Within LDA, Dy-substituted wurtzite GaN (4.17% cation-site substitution) (stress-free, one quasi-random Ga46Dy2N48 cell) (remark: not checked against measurements) is found to have a longitudinal sound speed along c at open circuit of 7.70 km/s. Within r2SCAN+rVV10, Lu-substituted wurtzite Al0.67Sc0.33N (8.33% cation-site substitution) (stress-free, one quasi-random Al28Sc16Lu4N48 cell) is found to have a longitudinal sound speed along c at open circuit of 7.75 km/s. wurtzite Al0.67Sc0.33N with Ga on 8.33% of the cation sites ((0001) film at -1% biaxial strain, one quasi-random Al28Sc16Ga4N48 cell) was studied in r2SCAN+rVV10 (remark: not checked against measurements), where its longitudinal sound speed along c at open circuit equals 8.73 km/s. Within r2SCAN+rVV10, wurtzite Al0.75Sc0.25N with 2.08% Mg on the cation sublattice and 2.08% O on the anion sublattice (stress-free, one quasi-random Al35Sc12MgN47O cell) is found to have a longitudinal sound speed along c at open circuit of 9.32 km/s. wurtzite AlN with Y on 16.7% of the cation sites ((0001) film at +3% biaxial strain, one quasi-random Al40Y8N48 cell) was studied in r2SCAN+rVV10 (remark: not checked against measurements), where its longitudinal sound speed along c at open circuit equals 8.97 km/s. Ca and Zr co-doped wurtzite AlN (12.5% and 12.5% of cation sites, respectively) (stress-free, one quasi-random Al36Ca6Zr6N48 cell) was studied in r²SCAN, where its longitudinal sound speed along c at open circuit equals 8.77 km/s. Within GGA-PBEsol, Zn and Si co-doped wurtzite GaN (16.7% and 16.7% of cation sites, respectively) ((0001) film at 0% biaxial strain, one quasi-random Ga32Zn8Si8N48 cell) (remark: not checked against measurements) is found to have a longitudinal sound speed along c at open circuit of 8.15 km/s. Sr and Si co-doped wurtzite AlN (4.17% and 4.17% of cation sites, respectively) (stress-free, one quasi-random Al44Sr2Si2N48 cell) was studied in r²SCAN, where its longitudinal sound speed along c at open circuit equals 10.65 km/s. wurtzite Al0.67Sc0.33N with Be on 2.08% of the cation sites and O on 2.08% of the anion sites (stress-free, one quasi-random Al31Sc16BeN47O cell) was studied in LDA, where its longitudinal sound speed along c at open circuit equals 8.49 km/s. wurtzite AlN with Zn on 4.17% of the cation sites and V on 2.08% of the cation sites (stress-free, one quasi-random Al45Zn2VN48 cell) was studied in HSE06, where its longitudinal sound speed along c at open circuit equals 10.69 km/s. Ca-substituted wurtzite Zn0.67Mg0.33O (8.33% cation-site substitution) (stress-free, one quasi-random Zn28Mg16Ca4O48 cell) was studied in LDA (remark: not checked against measurements), where its longitudinal sound speed along c at open circuit equals 6.64 km/s. Within r2SCAN+rVV10, w-GaN with 18.8% Ge and 6.25% compensating vacancies on the cation sublattice (stress-free, one quasi-random Ga36Ge9N48 cell) (remark: not checked against measurements) is found to have a longitudinal sound speed along c at open circuit of 7.83 km/s.